Simulation summary

N at the Σ9 (111)/(-1-15)[1-10] asymmetric tilt grain boundary in fcc Cu, one solute atom per 1.00 nm² by PBEsol (remark: the same calculation in r2SCAN missed its lab check) → ΔE$_{seg}$ for the lowest-energy segregation site, bulk Cu interstitial reference (negative = attractive) -0.50 eV